First-principles data

reaction cyclo[C(CH2CH3)(O)CHCHCHCHCH]* → PhEt* + O* on Mo(321), PhEt: ethylbenzene
functional: rev-vdW-DF2
r(C···O) of the scissile bond in the transition structure: 1.81 Å
magnitude of the TS imaginary frequency with the slab atoms held fixed: 281 cm^-1
net adsorbate charge at the transition state from Bader analysis: -1.74 e
ΔZPE‡ (forward): -0.04 eV